Computed values

bixbyite indium oxide, C_In defect, host In site symmetry: C2, defect charge: +1, relaxed C position: off-site, akin to an interstitial-vacancy complex
functional: r²SCAN
d(C–O) for the nearest O atom among the neighbours of C and of its original site: 1.27 Å
2nd shortest C–O distance, counting neighbors of C and of its unrelaxed position: 1.31 Å
C–O distance for the 3rd nearest O atom among the neighbors of C and of its initial site: 1.32 Å
d(C–O) for the 4th–5th nearest O atoms among those neighbouring C or its original site: 3.12 Å
interatomic distance between C and the 6th nearest of the oxygen atoms neighboring it or its starting position: 3.37 Å

alpha-alumina [R3̄c], C_O defect, q = +4, C displaced from the lattice site on relaxation, similar to a vacancy–interstitial complex
functional: GGA-PBEsol
C–O distance for the 2 nearest O atoms among the neighbors of C and of its initial site: 1.32 Å
longitudinal force constant between C and each of the 2 nearest O atoms neighboring it or its starting site: 29.5 eV/Å²
C–Al distance for the 2 nearest Al atoms among the neighbors of C and of its initial site: 2.84 Å
longitudinal force constant between C and each of the 2 nearest Al atoms neighboring it or its starting site: 0.6 eV/Å²
C–Al distance (3rd to 4th nearest Al among the neighbors of C and of its initial site): 2.86 Å
longitudinal spring constant between carbon and its 3rd through 4th nearest aluminum atoms among the neighbors of its relaxed and initial positions: 0.5 eV/Å²

monoclinic HfO2 [P21/c], C on Hf's site, neutral, C relaxed off the site, like an interstitial beside a vacancy
functional: r²SCAN
interatomic distance between C and the 7th nearest of the oxygen atoms neighboring it or its starting position: 3.27 Å
stretching constant k(C–O) for the 7th nearest O among atoms neighboring C or its starting site: -0.6 eV/Å²
interatomic distance between C and the 8th nearest of the oxygen atoms neighboring it or its starting position: 3.30 Å
stretching constant k(C–O) for the 8th nearest O among atoms neighboring C or its starting site: -0.6 eV/Å²

monoclinic zirconia, C_Zr defect, neutral, C relaxed off-center, resembling a vacancy-interstitial pair
functional: GGA-PBEsol
C–O distance for the 2 nearest O atoms among the neighbors of C and of its initial site: 1.28 Å
longitudinal force constant between C and each of the 2 nearest O atoms neighboring it or its starting site: 36.6 eV/Å²
C–O distance for the 3rd nearest O atom among the neighbors of C and of its initial site: 1.31 Å
C–O stretching force constant for the 3rd nearest O among the neighbors of C and of its initial site: 29.0 eV/Å²
interatomic distance between C and the 4th nearest of the oxygen atoms neighboring it or its starting position: 2.55 Å
stretching constant k(C–O) for the 4th nearest O among atoms neighboring C or its starting site: -0.3 eV/Å²